First-principles data

Calculations on N bound to the W vacancy in tungsten disilicide (I4/mmm) (N adjacent to 4 Si) with r²SCAN+rVV10 on rescaled r²SCAN geometries (remark: not checked against measurements) yield a binding energy Eb between the vacancy and the N interstitial (zero-point vibrations omitted, positive if binding is favourable) of 2.71 eV and a zero-point-corrected vacancy binding energy E_bind of interstitial N (ZPE from r2SCAN, positive when binding is favorable) of 2.73 eV.

With HSE06 on r²SCAN geometries, we obtain for an O atom (bonded to 2 In and 1 Ga; 3.64 Å from the defect) at interstitial H (charge +1; as a hydroxyl; nearest metals In at 2.5 Å, Ga at 2.6 Å, In at 2.6 Å, Ga at 2.8 Å and In at 2.8 Å) in amorphous In-Ga-O with In:Ga = 2:1 (remark: such values missed their lab check; a learned potential made the glass) a C_Q(¹⁷O) of 5.40 MHz.

Calculations on an originally pristine wurtzite-type ZnO(10-10) surface carrying 6.0 H adatoms per nm² (periodic surface cell, 1.34 nm² in area) with r²SCAN+rVV10 yield a vacuum level shift relative to the unmodified surface, referenced to the electrostatic potential deep in the slab of 0.40 eV.

With r²SCAN+rVV10, we obtain for a surface O atom (bonded to 3 Cu, and to Al of the adsorbate; 0.4 Å below the adsorbate-free surface's top heavy atom) beside reacted AlMe2Cl (split into CH3AlCl (on Cu and O) and CH3O (with O from the slab, with no bond to the surface)) on bare (111) face of Cu2O (0.81 nm⁻² coverage) (remark: another termination may be more stable; the surface is metastable, as it has a lower form; other products may be lower) a min. O-Cu bond distance of 1.87 Å, a largest bond length d(O–Cu) of 2.07 Å and a bond length between surface O and adsorbate Al of 1.77 Å.

Calculations on an In atom (bonded to 6 O; 3.18 Å from the defect) at interstitial H (charge -1; as H on metal; nearest metals Ga at 1.6 Å, Ga at 2.3 Å, Ga at 2.4 Å, Ga at 2.9 Å and In at 3.2 Å) in amorphous In-Ga oxide (In:Ga = 1:5) with r²SCAN (remark: such values missed their lab check, which had only other elements; a learned potential made the glass; usually not the lowest form at this charge) yield a C_Q (e²qQ/h) of ¹¹⁵In of 226 MHz and an electric-field-gradient (EFG) asymmetry η of 0.38.

With optB88-vdW//rev-vdW-DF2, we obtain for the reaction Mo((CH3)3CN)2(N(CH3)2)2* → Mo((CH3)3CN)2(CH3NCH2)(N(CH3)2)* + H* on Mo(110) precovered with 24.0 B per nm² (1.75 nm² cell) (remark: this method puts whole depositions too far uphill; the search may have missed a lower arrangement of the layer; the products may have a lower form, or attract) a ΔE_rxn (species adsorbed separately) of -0.02 eV.

With r²SCAN+rVV10, we obtain for the pristine monoclinic WO3(001) slab after swapping 2.8 O atoms per nm² for 2 Br atoms each (periodic surface cell, 1.08 nm² in area) a mean net atomic charge (Bader) before modification, surface W that gains 1 added Br neighbours of 3.12 e, a final-state mean Bader charge of surface tungsten bonded to 1 added Br of 3.02 e, a ⟨d(W–O)⟩ of the intact back bonds before modification for surface W bonded to 1 of the added Br atoms of 1.929 Å and an average length of the unbroken W–O back bonds after surface modification, for surface W atoms with 1 added Br attached of 1.908 Å.

With transition-state theory on r²SCAN+rVV10, we obtain for an isolated In adatom at the B-type step (triangular microfacet) on Al(111) (remark: this method missed its lab check on barriers; only a scale, as the barrier is under 3 kT) a single-path rate of terrace migration by hopping at 25 °C of 1.3e+11 s⁻¹, a single-path rate of terrace migration by hopping at 100 °C of 2e+11 s⁻¹, a single-path rate of terrace migration by hopping at 250 °C of 3.3e+11 s⁻¹ and a single-path rate of terrace migration by hopping at 400 °C of 4.2e+11 s⁻¹.

Calculations on the reaction Ir(cod)(Cp)* → Ir(cyclo[CCH2CH2CHCHCH2CH2CH])(Cp)* + H* on Ir(111) precovered with 5.6 CO per nm² (1.61 nm² cell, cod: 1,5-cyclooctadiene) with rev-vdW-DF2 yield a d(C–H) at the transition state for the bond being cleaved of 1.69 Å, a magnitude of the imaginary frequency at the transition state in the rigid-slab approximation of 836 cm-1, a q_Bader(ads) at the TS of 0.34 e and a zero-point vibrational energy correction to the forward reaction barrier of -0.20 eV.

With BEEF-vdW + harmonic transition-state theory on rescaled rev-vdW-DF2 geometries and vibrations, we obtain for F diffusion into the Co/Si-terminated CoSi(100) surface (initial state: most stable surface site, final state: most stable subsurface site down to 2.15 Å, moving atom: the most weakly adsorbed of 4 F per cell (5.1 nm⁻²), others remain adsorbed) (remark: not checked against measurements; the saddle leads to a state with another adatom moved) a decimal logarithm of the rate constant k in reciprocal seconds at 200 °C of -39.0, a decimal logarithm of the rate constant k in reciprocal seconds at 300 °C of -30.1 and a decimal logarithm of the rate constant k in reciprocal seconds at 400 °C of -23.9.

With HSE06 on r²SCAN+rVV10 geometries, we obtain for wurtzite GaN co-doped with Mg (16.7% of cation sites) and Hf (16.7% of cation sites) ((0001)-oriented film at -2% epitaxial strain, biaxial, one Ga32Mg8Hf8N48 special quasirandom structure, uniform switching through the hexagonal layered (h-BN-type) phase) (remark: not checked against measurements) a polarization reversal barrier of 464.3 meV per formula unit.

Calculations on the reaction AsH2* → AsH* + H* (decomposition of an adsorbed fragment; the group's H moves to a surface Ge atom that is bonded to its site, and its As atom bonds to a surface Ge atom that is bonded to its site) at neighbouring atoms of two dimers in one row (Ge-AsH2 and Ge-H) on otherwise unpassivated Ge(001)-(2×1) (slab model with a 2.56 nm² lateral cell) with transition-state theory on r²SCAN+rVV10 (remark: this method missed its lab check on barriers) yield a decadic logarithm of the kinetic constant for passing over the barrier, k in s⁻¹, at 300 °C of 8.1, a decadic logarithm of the kinetic constant for passing over the barrier, k in s⁻¹, at 400 °C of 8.7 and a decadic logarithm of the kinetic constant for passing over the barrier, k in s⁻¹, at 500 °C of 9.2.

Calculations on the reaction NH3(g) + CH3* → NH2* + CH4(g) (exchange with a surface group; the molecule's H atom bonds to the surface group's C atom, and the rest of the molecule stays on the surface) at a surface Ga atom on otherwise H-covered Al0.5Ga0.5N(0001) surface (H on three top atoms in four, a neighbouring Ga bears H, 1.02 nm² cell) with r²SCAN+rVV10 (remark: not checked against measurements; one random arrangement of the alloy) yield a ΔE_ads of the pre-reaction complex (negative when bound) of -2.44 eV, a reaction energy from separated reactants to separated products of -1.12 eV, an energy change on going from infinitely separated reactants to surface-bound products, before any desorb of -1.50 eV and a volatile by-product desorption energy of 0.38 eV.

With transition-state theory with Eckart tunneling on PBE0-D3(BJ)//ωB97X-D3(BJ), we obtain for the gas-phase reaction Hf(CH3O)(OH)3 + H2O → Hf(OH)4 + CH3OH (remark: the same calculation in ωB97M-V missed its lab check on rates; overstated, as the saddle lies below the reactants) a common logarithm of the high-pressure limiting rate coefficient in cm³ molecule⁻¹ s⁻¹ at 100 °C of -13.2, a common logarithm of the high-pressure limiting rate coefficient in cm³ molecule⁻¹ s⁻¹ at 200 °C of -13.5, a common logarithm of the high-pressure limiting rate coefficient in cm³ molecule⁻¹ s⁻¹ at 300 °C of -13.5 and a common logarithm of the high-pressure limiting rate coefficient in cm³ molecule⁻¹ s⁻¹ at 400 °C of -13.6.

With LAK ΔSCF on r²SCAN geometries, we obtain for an In atom (neighbours O at 2.14, 2.18, 2.19, 2.41 and 2.43 Å; H at 1.78 Å; nearest metal Ga at 3.20 Å; 1.78 Å from the defect) at an O vacancy holding one H (charge -1; as H on metal; the missing O was bonded to 1 In, 1 Ga and 1 Zn; nearest metals Zn at 1.7 Å, In at 2.0 Å, Ga at 2.6 Å, Ga at 3.4 Å and Ga at 3.6 Å) in amorphous InGaZnO4 (cooled at 3 K/ps) (remark: not checked against measurements; a learned potential made the glass; metals trap two of the electrons, and in HSE06 such forms are almost never as stable as charge +1; without the cell's charged background, about 0.2 eV higher per unit of positive charge) an In 3d chemical shift in binding energy, referenced to the average of all In sites in the defect-free film of 0.24 eV.

With harmonic transition-state theory on RPBE//rev-vdW-DF2, we obtain for the reaction Ru(dmpd)2* → Ru(CH3C(CH2)CHC(CH2)CH2)(dmpd)* + H* on Ru(10-15) precovered with 5.9 O per nm² (1.69 nm² cell, dmpd: 2,4-dimethylpentadienyl) (remark: the layer rearranges into a higher form than its reference, and a lower one may exist; the search may have missed a lower arrangement of the layer; may be too fast, as any rise to the separated fragments isn't counted; the reactant is unbound in this method, so this means little) a log10(kf/s⁻¹) at 200 °C of 9.9, a log10(kf/s⁻¹) at 300 °C of 10.4 and a log10(kf/s⁻¹) at 400 °C of 10.8.

Calculations on a N_{B} center in cubic boron nitride (spin magnetic moments of 0 and 1 μB in charge states 0 and -1, respectively) with HISS (remark: a lower electronic state was found; such values missed their lab check) yield a vertical electron photoionization energy of the defect in charge state -1 of 3.65 eV and a vertical photoluminescence energy for hole capture at charge -1 of 3.01 eV.

With r²SCAN+rVV10, we obtain for (10-10) cleavage of hafnium disulfide (P-3m1) (1T polytype, cleaved between atomic planes 1.05 Å apart, S-terminated on both sides) a rigid decohesion energy at an opening of 0.15 Å of 0.075 J/m^2, a rigid decohesion energy at an opening of 0.3 Å of 0.254 J/m^2, a rigid decohesion energy at an opening of 0.45 Å of 0.483 J/m^2, a rigid decohesion energy at an opening of 0.53 Å of 0.612 J/m^2, a rigid decohesion energy at an opening of 0.6 Å of 0.725 J/m^2 and a rigid decohesion energy at an opening of 0.8 Å of 1.033 J/m^2.

Calculations on INT1 for the aqueous NH2O⁻ cleavage of Si-Si in SiHF2-SiH3 (cluster model of silicon) (3 further explicit waters, etchant at 1 mol/L, associative path; at this point: adduct) with B3LYP-D4/C-PCM yield a Si-Si bond distance (bond to the leaving group) of 2.361 Å, a Si–O distance to the incoming group of 1.816 Å and an angle between the newly formed bond and the leaving-group bond of 89 deg.

Calculations on the surface reaction SiCl3OCH(CH3)2_ads → CH3CH(CH3)O_ads + SiCl3_ads at the Si/Ti-terminated (0001) surface of Ti5Si3 with r²SCAN+rVV10//rev-vdW-DF2 (remark: the same calculation in rev-vdW-DF2 missed its lab check; run without spin, with rev-vdW-DF2's change with spin added; the program warned about an electronic state; only an estimate, as no saddle converged) yield an activation barrier relative to the adsorbed reactant of 1.08 eV and an ETS − E(gas-phase reactant) of -1.46 eV.

With HSE, we obtain for Sn on Zn's site in MgZn3Se4 (P-43m) (an ordered alloy) a Sn–Se nearest-neighbour bond length for charge +2 of 2.55 Å, a Sn displacement from the ideal lattice site, charge state +2 of 0.00 Å, a Sn–Se nearest-neighbour bond length for charge +1 of 2.67 Å, a Sn displacement from the ideal lattice site, charge state +1 of 0.01 Å, a Sn–Se nearest-neighbour bond length for charge 0 of 2.81 Å and a Sn displacement from the ideal lattice site, charge state 0 of 0.04 Å.

Calculations on an unsupported 6-cation-layer ZrO2 (010) slab cleaved from the monoclinic P21/c phase (with 2 adsorbed H2O per face in a 27 Å² surface unit cell) with PBEsol on r²SCAN+rVV10 geometries (remark: not checked against measurements; sensitive to the arrangement of H) yield a magnitude of the vacuum potential step across the slab of 0.00 eV.

Calculations on a C atom (in C8H20N2Ti; bonded to 3 H and C; one of 4 alike) of the adsorbed product of the step O-H* + O-Ti(NEt2)3* → (O)2Ti(NEt2)2* + HNEt2 (earlier: Ti(NEt2)4 binds at O-H and loses NEt2 as HNEt2) on (001)-oriented anatase TiO2 after surface hydroxylation (4.7 × 10¹⁴ terminal OH groups/cm²) (0.78 nm⁻² coverage) with r²SCAN on r²SCAN+rVV10 geometries (remark: the real surface's full reconstruction is left out; the product may have lower forms) yield a ground-state partial charge on C from Bader analysis of 0.04 e, a q_Bader(C) with the core hole (hole charge included) of -1.07 e, a Bader electrons gained by the adsorbate upon core-hole creation (overestimates the charge transfer) of 0.15 and a range of initial-state C 1s core-level shifts among like atoms (max − min) of 0.35 eV.

With HSE06 ΔSCF, we obtain for a Si atom (bonded to 1 H at 1.60 Å, 1 O at 1.61 Å and 2 Si at 2.34 to 2.38 Å; bonded to the added H; 1.0 Å into the Si from the interface) at interstitial H (charge +1; 1.3 Å into the Si from the interface) in a stack of SiO2 on (110)-oriented Si (remark: atoms' shifts narrowly missed their lab check; one small model of the interface; the frozen core made Si's shifts 12% too large in test molecules) a ΔEB(Si 2p) referenced to the mean EB inside the Si without the defect of 2.21 eV.